Calculated properties

With RPBE//r²SCAN+rVV10, we obtain for hydroxylated monoclinic ZrO2(-111), with 4.5 bridging OH per nm², after replacing 4.5 OH per nm² by F (periodic surface cell, 1.33 nm² in area) a modification-induced vacuum level shift, measured against the potential deep inside the slab of 0.82 eV.
With rev-vdW-DF2//r²SCAN+rVV10, we obtain for a rearranged form of fluorinated rutile TiO2(110), with terminal F and bridging F, after replacing 3.5 O per nm² by 2 F each (1.15 nm² cell) (remark: a rebuilt layer, which a real surface needn't reach; sensitive to the slab's thickness) a modification-induced vacuum level shift, measured against the potential deep inside the slab of 0.33 eV.
Calculations on initially bare GaAs(110), after adsorbing 4.4 Cl per nm² (1.35 nm² cell) with HSE06//r²SCAN+rVV10 (remark: a rebuilt layer, which a real surface needn't reach; r2SCAN+rVV10 missed its lab check on level shifts) yield a modification-induced vacuum level shift, measured against the potential deep inside the slab of 0.89 eV.
With rev-vdW-DF2//r²SCAN+rVV10, we obtain for (0001)-oriented α-quartz SiO2 taken from a bare surface of siloxane bridges to a loading of 3.5 adsorbed HCl per nm² (periodic surface cell, 1.44 nm² in area) (remark: a rebuilt layer, which a real surface needn't reach) a modification-induced vacuum level shift, measured against the potential deep inside the slab of -0.50 eV.
Calculations on initially bare amorphous InGaZnO4, after adsorbing 15.5 H per nm² (1.16 nm² cell) with HSE06//r²SCAN+rVV10 (remark: a rebuilt layer, which a real surface needn't reach; electrons probably enter the slab's conduction band, so it's sensitive to the cell and method; one patch of a glass that a learned potential made) yield a modification-induced vacuum level shift, measured against the potential deep inside the slab of -0.55 eV.
Calculations on initially bare β-Si3N4(10-10), after replacing 3.0 N per nm² by 3 Cl each (1.32 nm² cell) with RPBE//r²SCAN+rVV10 (remark: a rebuilt layer, which a real surface needn't reach; this coverage is unstable against its neighbours, or a lower structure was missed) yield a modification-induced vacuum level shift, measured against the potential deep inside the slab of 0.00 eV.
Calculations on Ge(100)-p(2×2) + 4.7 Cl/nm², adsorbed on the bare buckled-dimer surface (periodic surface cell, 1.28 nm² in area) with rev-vdW-DF2//r²SCAN+rVV10 (remark: r2SCAN+rVV10 missed its lab check on level shifts) yield a modification-induced vacuum level shift, measured against the potential deep inside the slab of 1.20 eV.
With r²SCAN+rVV10, we obtain for initially bare amorphous Al2O3, after adsorbing 9.9 HF per nm² (1.11 nm² cell) (remark: a rebuilt layer, which a real surface needn't reach; one patch of a glass that a learned potential made; the slab may be too thin) a modification-induced vacuum level shift, measured against the potential deep inside the slab of 0.09 eV.